Calculated properties

* Ca3FeScSi3O12 (Ia-3): r2SCAN+U bulk modulus B 149 GPa
* wurtzite CdTe (P63mc): r2SCAN meta-GGA bulk modulus B 40 GPa; vs measured: CdTe (cubic ZnS type, F-43m): bulk modulus = 42 GPa (mean cation polyhedral modulus, equals crystal's by symmetry)